Crystal & Theory & Remark & Result \\
\hline
CuAlSe2(110) [I-42d] on a CuGaS2(110) [I-42d] substrate & r²SCAN+rVV10 & - & interfacial work of separation 1.31 J m⁻²; shortest distance across the interface 2.23 Å; interface dipole -0.0248 eV \\
P63mc AlN(11-20) on F-43m AlP(110) & r²SCAN+rVV10 & - & interfacial work of separation 1.43 J m⁻²; shortest distance across the interface 1.85 Å; interface dipole -1.02 eV \\
BaZrO3(100) [Pm-3m] on a TiCoSb(100) [F-43m] substrate, fit 2 & r²SCAN+rVV10 & - & interfacial work of separation 1.81 J m⁻²; shortest distance across the interface 1.87 Å; interface dipole -0.809 eV \\
Pnma YAlO3(001) on Pm-3m LaAlO3(110) & r²SCAN+rVV10 & - & interfacial work of separation 3.92 J m⁻²; shortest distance across the interface 1.87 Å; interface dipole 0.481 eV \\
Pt(110) [Fm-3m] on a HoRh(110) [Pm-3m] substrate, fit 2 & r²SCAN+rVV10 & - & interfacial work of separation 4.49 J m⁻²; shortest distance across the interface 2.70 Å; work function difference (Pt minus HoRh) 1.72 eV \\
P-3m1 Pr2O3(0001) on P21/m PbTi3O7(001) & r²SCAN+rVV10 & - & interfacial work of separation 1.78 J m⁻²; shortest distance across the interface 1.85 Å; interface dipole -0.690 eV \\
SrF2(111) [Fm-3m] on an Al2O3(0001) [R-3c] substrate & r²SCAN+rVV10 & - & interfacial work of separation 1.08 J m⁻²; shortest distance across the interface 1.77 Å; interface dipole -0.307 eV \\
Pt(111) [Fm-3m] on a V(111) [Im-3m] substrate & r²SCAN+rVV10 & - & interfacial work of separation 5.79 J m⁻²; shortest distance across the interface 2.46 Å; work function difference (Pt minus V) 1.97 eV \\
Mo(110) [Im-3m] on a WC(11-20) [P-6m2] substrate, fit 4 & r²SCAN+rVV10 & - & interfacial work of separation 5.31 J m⁻²; shortest distance across the interface 2.06 Å; work function difference (Mo minus WC) -0.143 eV \\
Lu2O3(110) [Ia-3] on an Y2O3(110) [Ia-3] substrate & r²SCAN+rVV10 & - & interfacial work of separation 3.19 J m⁻²; shortest distance across the interface 2.17 Å; interface dipole 0.545 eV \\
NaTmS2(0001) [R-3m] on a SiC2N4(110) [Pn-3m] substrate & r²SCAN+rVV10 & - & interfacial work of separation 0.407 J m⁻²; shortest distance across the interface 2.33 Å; interface dipole -2.95 eV \\
bilayer HfTe2 & r²SCAN+rVV10 & this method failed a lab check: work of separation & work of adhesion 0.309 J m⁻² \\
Rb2PtCl6(110) [Fm-3m] on a Lu2Ti2O7(110) [Fd-3m] substrate & r²SCAN+rVV10 & - & interfacial work of separation 0.571 J m⁻²; shortest distance across the interface 2.84 Å; interface dipole 0.232 eV \\
LiBr(100) [Fm-3m] on a BaMoO4(001) [I41/a] substrate & r²SCAN+rVV10 & - & interfacial work of separation 0.714 J m⁻²; shortest distance across the interface 1.99 Å; interface dipole 0.733 eV \\
La(001) bonded to β-YF3-type YF3(111) & r²SCAN+rVV10 & this method failed a lab check: a work of adhesion's change between two substrates & interfacial work of separation 0.940 J m⁻²; effective work of adhesion min(W_sep, 2γ_metal) 0.940 J m⁻²; contact angle θ 83.2 ° \\
Y4C5(110) [Pbam] on a Si(111) [Fd-3m] substrate & r²SCAN+rVV10 & this method failed a lab check: work of separation & interfacial work of separation 2.57 J m⁻² \\